With r2SCAN, we obtain for ordered ZrGe₀.₅Si₀.₅ [Amm2] a volume of 18.1 A^3/atom. With r2SCAN, we obtain for Sc₂CoCu [P4/mmm] a DOS at the Fermi level of 0.64 per eV per atom. Calculations on In2Ga3Sn2 [P-1] with r2SCAN yield a mean Bader charge on indium atoms of 0.22 e, a mean Bader charge on gallium atoms of -0.15 e and a mean Bader charge on tin atoms of 0.01 e. Calculations on CmPd₃ [Pm-3m] with r2SCAN yield a per-atom curium 6d orbital population (occupied states) of 2.1, an occupied Cm 6d band center relative to the Fermi level of -2.84 eV, a per-atom curium 5f orbital population (occupied states) of 7.2, an occupied Cm 5f band center relative to the Fermi level of -2.60 eV, a Pd 4d orbital occupancy per atom of 9.3 and a Pd 4d-band center vs. E_F (occupied states) of -2.52 eV. With r2SCAN+rVV10, we obtain for Cs3Pb2Cl9 [P-3m1] a wavelength at the reflectance minimum of 520 nm and a reflectance at the dip minimum of 7 %. Calculations on Y₂NiIn₃ [Pmm2] with r2SCAN yield a mean Bader charge on yttrium atoms of 1.59 e, a mean Bader charge on nickel atoms of -0.91 e and a mean Bader charge on indium atoms of -0.76 e. Calculations on Y₂Ni₄AuGe₃ [P-4m2] with r2SCAN yield an interband contribution to ε_2 at 3 eV of 7.6 and an interband contribution to ε_2 at 5 eV of 8.1. With r2SCAN, we obtain for YPt₅Al₂ [I4/mmm] an unscreened Drude plasma frequency ħω_p of 4.13 eV, a lowest unscreened intraband plasma energy over electric-field directions of 4.05 eV, a lowest bulk plasmon energy of 16.27 eV, a total solar absorptance of an opaque surface of 46 %, a visible light transmission (VLT) through a 10 nm film of 20 % and a hyperbolic bandwidth of 0.00 eV.